Simulation summary

ScAlIn2N4 (P2/m) (-2% biaxial strain in the (001) plane) was studied in HSE06 (remark: doubtful: it includes the strain energy of another functional's geometry), where its strain energy Es equals -0.369 meV per atom.
Within PET-OMat-S+D3(BJ) (machine-learned potential), Mg2SiO4 (P-3m1) (+3% biaxial strain in the (10-10) plane) is found to have a strain energy Es of 15.14 meV per atom and an average of the two in-plane principal stresses (tension taken as positive) of 7.469 GPa.
4H-Ge (+1.5% biaxial strain parallel to (10-10)) was studied in GFN1-xTB (tight binding), where its strain energy Es equals 4.151 meV per atom and its average of the two in-plane principal stresses (tension taken as positive) equals 1.819 GPa.
GaAl3Sb4 (R3m) (-0.75% biaxial strain in the (0001) plane) was studied in PBE, where its strain energy Es equals 1.207 meV per atom and its average of the two in-plane principal stresses (tension taken as positive) equals -0.839 GPa.
Cd2ZnTe3 (P3m1) (-3.6% biaxial strain parallel to (0001)) was studied in PET-OMat-S (machine-learned potential), where its strain energy Es equals 20.31 meV per atom and its average of the two in-plane principal stresses (tension taken as positive) equals -2.744 GPa.
Within PBE, Ba2PbSn3O9 (P4/mmm) (uniaxial ε_[100] = +3%, ε⊥ = 0) is found to have a strain energy Es of 8.631 meV per atom and a tension-positive uniaxial stress of 6.439 GPa.
L12 MgAg3 (+0.5% biaxial strain parallel to (001)) was studied in EAM (force field), where its strain energy Es equals 0.123 meV per atom and its average of the two in-plane principal stresses (tension taken as positive) equals 0.210 GPa.
Within SevenNet-l3i5 (machine-learned potential), cubic perovskite SrCoO3 (Pm-3m) (-2% biaxial strain in the (111) plane) is found to have a strain energy Es of 5.965 meV per atom and an average of the two in-plane principal stresses (tension taken as positive) of -4.203 GPa.
Within r²SCAN+D3(BJ), ordered NbW0.5Mo0.5Se4 (Pmm2) (uniaxial ε_[001] = -2.25%, ε⊥ = 0) is found to have a strain energy Es of 6.248 meV per atom and a tension-positive uniaxial stress of -4.086 GPa.
HfTaMoC3 (P-3m1) (-0.75% uniaxial strain along [11-20]) was studied in PET-MAD-S 1.6 (machine-learned potential), where its strain energy Es equals 0.622 meV per atom and its tension-positive uniaxial stress equals -2.378 GPa.
Within EAM (force field), PtNi2Al3 (Fmm2) (uniaxial strain ∥ [100]: -1.2%) is found to have a strain energy Es of 0.804 meV per atom and a tension-positive uniaxial stress of -1.504 GPa.
demicheleite-(Br) (BiSBr) (Pnma) (+2.4% uniaxial strain along [010]) was studied in PET-OMat-S+D3(BJ) (machine-learned potential), where its strain energy Es equals 2.145 meV per atom and its tension-positive uniaxial stress equals 1.037 GPa.
Within PBEsol, In2GaPAs2 (Cm) (uniaxial strain ∥ [001]: +1%) is found to have a strain energy Es of 0.665 meV per atom and a tension-positive uniaxial stress of 0.867 GPa.
Within PBEsol, elpasolite (K2NaAlF6) (+1% biaxial strain parallel to (110)) is found to have a strain energy Es of 0.405 meV per atom and an average of the two in-plane principal stresses (tension taken as positive) of 0.931 GPa.
Within EAM (force field), W5Mo2 (Fmmm) (-3% biaxial strain parallel to (001)) is found to have a strain energy Es of 52.32 meV per atom and an average of the two in-plane principal stresses (tension taken as positive) of -18.58 GPa.
ZnGeSi2N4 (I-4) (-3% uniaxial strain along [001]) was studied in PBEsol, where its strain energy Es equals 2.918 meV per atom and its tension-positive uniaxial stress equals -2.498 GPa.
Ru5Co (P-3m1) (+3% biaxial strain in (0001), no Poisson relaxation) was studied in MACE-MPA-0 (machine-learned potential), where its strain energy Es equals 53.64 meV per atom and its average of the two in-plane principal stresses (tension taken as positive) equals 19.49 GPa.
Ba2YTaO6 (P4/mmm) (uniaxial strain ∥ [110]: +1%) was studied in PBEsol, where its strain energy Es equals 1.109 meV per atom and its tension-positive uniaxial stress equals 2.561 GPa.
Within MACE-MPA-0 (machine-learned potential), Fe2CoNi2 (R-3m) (+1.5% biaxial strain in the (0001) plane) is found to have a strain energy Es of 5.611 meV per atom and an average of the two in-plane principal stresses (tension taken as positive) of 5.057 GPa.
Within PBEsol, Cs3Cu8Se6 (C2/m) (+1% biaxial strain in (001), no Poisson relaxation) is found to have a strain energy Es of 1.099 meV per atom and an average of the two in-plane principal stresses (tension taken as positive) of 0.968 GPa.
Within PET-OMat-S (machine-learned potential), CaCO3 (Pnma) (-0.8% biaxial strain parallel to (001)) is found to have a strain energy Es of 0.446 meV per atom and an average of the two in-plane principal stresses (tension taken as positive) of -0.694 GPa.
Within PET-OMat-S (machine-learned potential), VTaC2 (R-3m) (uniaxial strain ∥ [0001]: +1.5%) is found to have a strain energy Es of 2.802 meV per atom and a tension-positive uniaxial stress of 5.818 GPa.
Within SevenNet-l3i5 (machine-learned potential), Cr2HfZrN4 (Cmmm) (-4.5% biaxial strain in the (001) plane) is found to have a strain energy Es of 56.03 meV per atom and an average of the two in-plane principal stresses (tension taken as positive) of -20.00 GPa.
Nb6Fe7 mu phase (+2% biaxial strain parallel to (0001)) was studied in SevenNet-l3i5 (machine-learned potential), where its strain energy Es equals 8.986 meV per atom and its average of the two in-plane principal stresses (tension taken as positive) equals 4.923 GPa.